DFT results

Formula, Space group, System, Functional, Remark, Result
rutile SnO2, P42/mnm, "B on Sn's site, charge -1, B relaxed off the site, like an interstitial beside a vacancy", HSE, -, d(B–O) for the 6th closest O atom among the neighbours of B and of its initial site 2.99 angstrom; B–O bond-stretching force constant (6th closest O atom among the neighbours of B and of its original site) -0.8 eV/Å²
bixbyite indium oxide, "Ia-3, no. 206", "boron interstitial (B_{i}), q = +3", GGA-PBEsol, -, B-O bond length (2 nearest O atoms) 1.48 angstrom; force constant k of the B–O stretch (2 nearest O atoms) 11.1 eV/Å²; 3rd to 4th shortest B–O interatomic distance 1.51 angstrom; B–O stretching force constant for the 3rd to 4th nearest O atoms 7.5 eV/Å²; shortest B–In interatomic distance 2.65 angstrom; B–In stretching force constant for the nearest In atom 5.1 eV/Å²
zinc oxide (ZnO), -, "B substituting for Zn, q = +1", HSE, -, shortest B–O interatomic distance 1.53 angstrom; B–O stretching force constant for the nearest O atom 4.9 eV/Å²; boron–oxygen separation for the 2nd through 4th closest neighboring oxygen atoms 1.54 angstrom; bond-stretching force constant between boron and each of its 2nd to 4th closest oxygen atoms 3.6 eV/Å²
B1 magnesium oxide, -, "boron dopant on a magnesium site (B_{Mg}), charge state +1, B relaxed off-center", HSE, -, interatomic distance from B to each of its 3 nearest O among the neighbours of B and of its original site 1.41 angstrom; B–O stretching force constant for the 3 nearest O atoms among the neighbors of B and of its initial site 19.8 eV/Å²; d(B–O) for the 4th–6th nearest O atoms among those neighbouring B or its original site 2.82 angstrom; stretching constant k(B–O) for the 4th–6th nearest O among atoms neighboring B or its starting site -1.8 eV/Å²
ZnInGaO4, R3m, "B on Zn's site, ordered model, charge +1", GGA-PBEsol, its small supercell probably lowers the symmetry, d(B–O) for the 5th nearest O atom 2.83 angstrom; bond-stretching force constant k between B and its 5th closest O atom -0.6 eV/Å²
wurtzite BeO, P63mc, "B on Be's site, charge +1", HSE, -, B-O bond length (4 nearest O atoms) 1.51 angstrom; force constant k of the B–O stretch (4 nearest O atoms) 7.9 eV/Å²
α-gallium oxide, -, "boron dopant on a gallium site (B_{Ga}), neutral charge state, relaxed off-site B configuration", GGA-PBEsol, -, interatomic distance from B to each of its 3 nearest O among the neighbours of B and of its original site 1.42 angstrom; B–O stretching force constant for the 3 nearest O atoms among the neighbors of B and of its initial site 16.8 eV/Å²; d(B–O) for the 4th–6th nearest O atoms among those neighbouring B or its original site 2.85 angstrom; stretching constant k(B–O) for the 4th–6th nearest O among atoms neighboring B or its starting site -0.9 eV/Å²
monoclinic hafnium oxide, "P21/c, no. 14", "boron dopant on a hafnium site (B_{Hf}), q = -1, B displaced from the lattice site on relaxation, similar to a vacancy–interstitial complex", r²SCAN, -, d(B–O) for the nearest O atom among the neighbours of B and of its original site 1.37 angstrom; B–O stretching force constant for the nearest O among the neighbors of B and of its initial site 25.0 eV/Å²; distance r(B–O) to the 2nd nearest of the O atoms adjacent to B or to its site before relaxation 1.38 angstrom; B–O stretching force constant for the 2nd nearest O atom among the neighbors of B and of its initial site 22.1 eV/Å²; B–O distance for the 3rd nearest O atom among the neighbors of B and of its initial site 1.40 angstrom; k_stretch(B–O) for the 3rd closest O to B among those adjacent to it or to its initial site 19.1 eV/Å²